DFT results

compound, symmetry, theory, magnetic moment [μB/atom]
CrTaGe, P-62m, DFT-r2SCAN, 0.77
GaMg2NaS4, I-4, DFT-r2SCAN, 0.00